Au4Fe, (101)-oriented slab, about 8 Å thick ({551} on the underlying cubic axes), with Ag for the outermost Au
functional: LDA
computed band gap Eg: 0.0 eV

half-Heusler TiPtGe (F-43m), W substituting for Ti, 1 in 8
functional: PBEsol+DMFT
maximum PM-phase persistent d-shell moment: 0.205 μ_B
maximum instantaneous local moment of a d shell: 1.570 μ_B

Al2ZrSi (#139), (100) slab, 3.8 Å film
functional: PBEsol
electronic DOS in a window of about ±0.2 eV centered on the Fermi energy: 0.962 states/eV per atom

In2Pd (#225), (111) slab, 11.0 Å film
functional: r²SCAN+D3(BJ)
work function: 4.0 eV

CuNiCo2 (#160), (11-20) slab, 7.4 Å film
functional: HSE12s
net magnetic moment μ: 1.3 μ_B/atom

TiS (I41md), (100) surface, 11.2 Å film
functional: HISS
computed minimum vertical band gap: 0.548 eV

TiZrGe4O12 (#5), neutral Ti_i, 36-atom cell
functional: HSE06
largest host-atom relaxation distance: 3.375 angstrom

Pd2YSi (#62), (100) slab, 10.9 Å film
functional: MACE-MPA-0 (machine-learned potential)
surface energy per unit area: 1.5 J m⁻²

Ga4Cu3ZnEu2 (#8)
functional: r2SCAN
computed band gap Eg: 0.0 eV

Pt2Co7TaTi2 (#10), Rh_Co (next to 8 Co, 2 Ta and 2 Ti), 1 in 14
functional: r2SCAN
lattice parameter a: 5.229 angstrom
cell length b: 3.644 angstrom
lattice constant c: 8.215 angstrom
mean dopant-site bond length (CN = 12): 2.589 angstrom
relative change in volume per atom: 1.369 %

Co5Zr (#216), neutral Vac_Zr, 24-atom cell, Co-rich
functional: LDA
remark: doubtful: it includes the strain energy of another functional's geometry
ΔEf: 5.4 eV

Ni2Se3 (#167), (10-11) slab, 5.0 Å film
functional: PET-OMat-S (machine-learned potential)
surface energy per unit area: 0.4 J m⁻²